DFT results

| crystal | system | method | ²⁷Al CQ [MHz] | electric field gradient asymmetry parameter | atomic spin population (Voronoi partitioning) [electrons] | s-projected spin magnetization within the atom's PAW sphere [electrons] | PAW-sphere p spin population of the atom [electrons] | integrated d spin density inside the atomic PAW sphere [electrons] |
|---|---|---|---|---|---|---|---|---|
| wurtzite AlN | magnesium–oxygen defect pair (MgAl–ON), charge +1, spin 1/2, about Cs symmetry, nucleus: Al with 4 N at 1.87 to 1.91 Å, 1.91 Å from the atom with the most spin | HSE06 hybrid DFT | 5.37 | 0.14 | -0.001 | -0.003 | -0.003 | 0.005 |